Calculated properties

Compound	Symmetry	System	experiment	Method	Remark	Result
GaIn<sub>3</sub>Sb<sub>4</sub>	P-43m, No. 215	(1 0 0) facet	-	r2SCAN meta-GGA	on (100), next to In and Sb	kinetic barrier to dissociative adsorption of H<sub>2</sub> gas with the r2SCAN meta-GGA 0.913 eV; r2SCAN final-state (FS) energy of H<sub>2</sub> split into neighbouring adsorbates 0.33 eV; r2SCAN TS energy for H<sub>2</sub> dissociation relative to the gas-phase molecule and clean surface 0.91 eV
HfGd<sub>2</sub>N<sub>3</sub>	P-3m1, No. 164	-	-	r2SCAN meta-GGA	-	modulus of rigidity 138 GPa; Young's modulus of elasticity 335 GPa
PtSc7W12O48	P1	-	-	r2SCAN meta-GGA	the magnetic order is undecided	largest atom-resolved magnetic moment 0.52 μB; magnetic polarization J 0.01 T; energy of the lowest non-ferromagnetic order relative to the ferromagnetic state 0.0 meV per magnetic atom
HfTi2	P6/mmm	-	-	r2SCAN meta-GGA	-	modulus of rigidity 65 GPa; Young's modulus of elasticity 161 GPa
β′-ZnAu	-	(1 1 0) facet	-	r2SCAN meta-GGA	-	work function 4.84 eV
TaHo<sub>3</sub>O<sub>7</sub>	C222<sub>1</sub>, No. 20	-	-	HSE06 hybrid DFT	4f levels left out	calculated E<sub>g</sub> (direct) 5.35 eV
Zn<sub>6</sub>Ba<sub>2</sub>Ge<sub>3</sub>	P-62m, No. 189	(10-10) facet	-	the study of adsorption in BEEF-vdW (on RPBE's structures)	-	BEEF-vdW ensemble uncertainty in the O adsorption energy 0.56 eV
Sn<sub>3</sub>MnCd<sub>4</sub>Ag<sub>8</sub>Se<sub>12</sub>S<sub>4</sub>	Cm, No. 8	-	-	r²SCANh	-	largest atom-resolved magnetic moment 3.91 μB; magnetic polarization J 0.04 T
Al<sub>2</sub>GaInO<sub>6</sub>	Cm, No. 8	-	-	r2SCAN meta-GGA	-	net magnetization 0.00 Bohr magnetons per atom
NiMn<sub>3</sub>Zr<sub>2</sub>	R-3m, No. 166	(21-31) facet	-	r2SCAN meta-GGA	-	specific surface energy 2.08 J/m^2
ZnAgCa	C2/m, No. 12	-	-	r2SCAN meta-GGA	-	E<sub>form</sub> -0.30 eV atom⁻¹
alpha-BaZn2As2	Pnma	-	-	r2SCAN meta-GGA	-	net magnetization 0.00 Bohr magnetons per atom
Cd<sub>2</sub>Ge<sub>2</sub>AsP<sub>3</sub>	C2, No. 5	(0 0 1) facet	-	r²SCAN+rVV10	-	specific surface energy 0.87 J/m^2
Co<sub>2</sub>ZrY<sub>2</sub>	Immm, No. 71	(0 0 1) facet	-	r2SCAN meta-GGA	-	work function 2.50 eV
InScS<sub>3</sub>	I4<sub>1</sub>md, No. 109	-	-	r2SCAN meta-GGA	-	net magnetization 0.00 Bohr magnetons per atom
spinel MgY<sub>2</sub>Te<sub>4</sub>	-	-	-	r²SCAN+rVV10	-	density ρ 4.86 g/cm3; decomposition energy ΔE<sub>d</sub> (compound minus competing phases) 12 meV per atom; cohesive energy of the solid 4.42 eV atom⁻¹
SnCrSe<sub>3</sub>	R-3, No. 148	-	-	r²SCAN+rVV10	-	bulk modulus K 39 GPa
TiS	P-6m2	-	TiS (P63/mmc): formation enthalpy -65 kcal/mol (298 K)	DFT-LDA	-	E<sub>form</sub> -1.72 eV atom⁻¹
Ti<sub>3</sub>HfN	Pmn2<sub>1</sub>, No. 31	(0 1 0) facet	-	BEEF-vdW, on RPBE's structures	-	H adsorption energy (BEEF-vdW) -0.95 eV
IrSi	P213	-	-	r2SCAN meta-GGA	-	average energy of a set of vacancies 1.10 eV
Ag<sub>2</sub>Sr<sub>3</sub>	R-3, No. 148	(0001) facet	-	r2SCAN meta-GGA	-	specific surface energy 0.49 J/m^2
Zn<sub>2</sub>MnSr<sub>2</sub>As<sub>2</sub>O<sub>2</sub>	I4/mmm, No. 139	(1 0 3) facet	-	r2SCAN meta-GGA	-	specific surface energy 0.75 J/m^2
HeW<sub>44</sub>Mo<sub>20</sub>	Cm, No. 8	no spin	-	r2SCAN meta-GGA	-	density ρ 16.33 g/cm3; cohesive energy of the solid 7.04 eV atom⁻¹; density of states at the Fermi energy 0.478 per eV per atom
Ag2TiO3	C2/c	-	-	r2SCAN meta-GGA	-	density ρ 6.48 g/cm3; decomposition energy ΔE<sub>d</sub> (compound minus competing phases) 9 meV per atom; cohesive energy of the solid 4.88 eV atom⁻¹